Mg3CrRu2 (I-4m2, tetragonal) / r²SCAN / ρ_calc: 5.37 g/cm³ / E_hull (compound itself excluded from the hull): 140 meV per atom / cohesive energy per atom: 3.51 eV atom⁻¹ / total DOS at the Fermi energy: 0.74 per eV per atom
Na2CN2 (C2/m, monoclinic) / r²SCAN / ρ_calc: 2.24 g/cm³ / E_hull (compound itself excluded from the hull): -161 meV per atom / cohesive energy per atom: 4.45 eV atom⁻¹
NiCoSnO5 (Pna2_1, orthorhombic) / r2SCAN+U+rVV10 / ρ_calc: 6.50 g/cm³
Ba2CeZrO6 (R-3, rhombohedral) / r²SCAN / ρ_calc: 6.25 g/cm³ / E_hull (compound itself excluded from the hull): 13 meV per atom / cohesive energy per atom: 6.58 eV atom⁻¹
ZnGa2GeN4 (Pc, monoclinic) / r²SCAN / ρ_calc: 6.10 g/cm³ / cohesive energy per atom: 4.27 eV atom⁻¹
Zn2O (Cmc2_1, orthorhombic) / r²SCAN / ρ_calc: 6.30 g/cm³ / E_hull (compound itself excluded from the hull): 38 meV per atom / cohesive energy per atom: 2.98 eV atom⁻¹ / total DOS at the Fermi energy: 0.09 per eV per atom
Ti3CSb (Cmcm, orthorhombic) / r2SCAN+rVV10 / ρ_calc: 6.08 g/cm³ / cohesive energy per atom: 5.85 eV atom⁻¹ / total DOS at the Fermi energy: 0.544 per eV per atom
Hg2Os2O7 pyrochlore / r²SCAN / ρ_calc: 10.91 g/cm³ / E_hull (compound itself excluded from the hull): -49 meV per atom / cohesive energy per atom: 4.27 eV atom⁻¹
AlCO4 (P-1, triclinic) / r2SCAN+rVV10 / ρ_calc: 2.23 g/cm³ / E_hull (compound itself excluded from the hull): 45 meV per atom / cohesive energy per atom: 5.86 eV atom⁻¹
C (Fd-3m) / r²SCAN / ρ_calc: 3.54 g/cm³ / cohesive energy per atom: 7.50 eV atom⁻¹; vs expt.: density = 3.52 g/cm³ (diamond, CVD), cohesive energy = 170.9 kcal/mol (diamond, heat of sublimation)
Hf3IrC2 (P6_3/mmc, hexagonal) / r²SCAN / ρ_calc: 14.49 g/cm³ / E_hull (compound itself excluded from the hull): 167 meV per atom / cohesive energy per atom: 7.81 eV atom⁻¹ / total DOS at the Fermi energy: 0.35 per eV per atom
Nb3Mn3ZnGeSi (P-6, hexagonal) / r²SCAN / ρ_calc: 7.39 g/cm³ / E_hull (compound itself excluded from the hull): 42 meV per atom / cohesive energy per atom: 4.71 eV atom⁻¹ / total DOS at the Fermi energy: 0.36 per eV per atom
Ag2PtZrO5 (Cmcm, orthorhombic) / r²SCAN / ρ_calc: 7.90 g/cm³ / E_hull (compound itself excluded from the hull): 112 meV per atom / cohesive energy per atom: 4.88 eV atom⁻¹ / total DOS at the Fermi energy: 0.07 per eV per atom
RhNbF8 (P-1, triclinic) / r2SCAN+rVV10 / ρ_calc: 4.30 g/cm³ / E_hull (compound itself excluded from the hull): 19 meV per atom / cohesive energy per atom: 4.70 eV atom⁻¹
TcNi2B2 (Pnnm) / r²SCAN / ρ_calc: 8.51 g/cm³ / E_hull (compound itself excluded from the hull): 56 meV per atom / cohesive energy per atom: 5.87 eV atom⁻¹ / total DOS at the Fermi energy: 0.69 per eV per atom
Sr8Co3Ga4CrAs4O12 (P-42m, tetragonal) / r²SCAN / ρ_calc: 5.80 g/cm³ / E_hull (compound itself excluded from the hull): 47 meV per atom / cohesive energy per atom: 4.83 eV atom⁻¹ / total DOS at the Fermi energy: 0.10 per eV per atom